Simulation summary

fluorinated anatase TiO₂(101) at 10.3 F/nm², top Ti atom (originally bonded to 4 O and 2 F), 1.16 nm² cell by r2SCAN+rVV10 => Bader partial charge on the titanium atom 2.42 e, shortest Ti-surface bond distance, d_min 1.93 Å